DD-PBE0 run on O-site N dopant in amorphous InGaZnO (In/Ga/Zn = 5/1/3), where the host O had bonds of 1.88 Å to Ga and 2.16, 2.18 and 2.23 Å to In, Fermi level at the bottom of the conduction band, with respect to 1/2 N2 and 1/2 O2 (remark: a learned potential made the glass; not checked against measurements, and a related check on crystals missed; one site in one model) finished: formation energy (charge +1) = 5.86 eV, formation energy (charge -1) = 4.34 eV
optB88-vdW//rev-vdW-DF2 run on CH2 adsorbed on (110)-oriented, Al/Ni-terminated NiAl after prior adsorption of 5.3 CH3 per nm², lateral cell area: 0.94 nm² (remark: the same calculation in rev-vdW-DF2 missed its lab check on clean surfaces) finished: formation energy (against CH4(g) and H2(g)) = 1.23 eV, change in adsorption energy from the clean surface (positive if weaker) = -0.27 eV
RPBE//rev-vdW-DF2 run on CCCCC adsorbate on PtSi(011) with Si termination, indexed with axes b < a < c (remark: the same calculation in rev-vdW-DF2 missed its lab check) finished: formation energy (against CH4(g) and H2(g)) = 11.28 eV
rev-vdW-DF2 run on CH3CHCHC adsorbate on Ru(0001) (remark: this method missed its lab check) finished: formation energy (against CH4(g) and H2(g)) = 2.67 eV